Computed values

Within DD-RSH-CAM, Mn<sub>Si</sub> in 3C-SiC is found to have a d<sub>NN</sub>(Mn–C) at q = +1 of 2.01 Å, an off-center displacement of Mn (charge state +1) of 0.01 Å, a d<sub>NN</sub>(Mn–C) at q = 0 of 2.02 Å, an off-center displacement of Mn (charge state 0) of 0.02 Å, a d<sub>NN</sub>(Mn–C) at q = -1 of 2.05 Å and an off-center displacement of Mn (charge state -1) of 0.00 Å.